Calculated properties

We ran DFT (PBEsol) on the Ca2CdAs2(010) surface [Cmc21] (16.2 Å thick film) and found that its surface energy σ is 0.80 J/m².
When a neutral vacant platinum site (site 2 of 3) in Pt2AgSe4 [P2/m] (28 atoms per supercell) is calculated with hybrid DFT (HSE06), the calculated largest spacing between adjacent energy levels near the Fermi level is 0.363 eV and the calculated energy separation between the highest filled and lowest empty states is 0.000 eV.